Simulation summary

Ru(0001) surface reaction step RuCl(CO)$_3$(s) + AlH$_3$Cl(s) → RuHCl(CO)$_3$(s) + AlH$_2$Cl(s), with (s) denoting an adsorbed surface species by optB88-vdW//rev-vdW-DF2 (remark: this method puts whole depositions too far uphill; a ligand is bound by another atom than usual) => surface reaction energy ΔE, each adsorbate in its own cell 0.59 eV
a-SiO$_2$ with a surface OH coverage of 4.1 per nm², reaction O-H* + SnCl4 → O-SnCl3* + HCl, 1.45 nm² cell by ωB97M-V//r2SCAN+rVV10 (remark: not checked against measurements; one patch of a glass that a learned potential made; the slab has a lower form) => ΔE$_{rxn}$ (separated reactants → adsorbed products) -0.03 eV, reaction energy from the separated reactants to the separated products 0.25 eV, desorption energy of the gaseous by-product 0.28 eV
Langmuir–Hinshelwood step cyclo[C(CHCH$_2$)CHCHCHCH](a) + O(a) → cyclo[C(CHCH)CHCHCHCH](a) + OH(a) over Mo(110) by RPBE//rev-vdW-DF2 (remark: not checked against measurements) => surface reaction energy ΔE, each adsorbate in its own cell 0.79 eV
detachment of the C(CHCH$_3$)CHCHCHCH ring from Rh(cyclo[C(CHCH$_3$)CHCHCHCH])* on Rh(111), with both the ring and Rh remaining adsorbed by optB88-vdW//rev-vdW-DF2 (remark: this method puts whole depositions too far uphill) => surface reaction energy ΔE, each adsorbate in its own cell -0.06 eV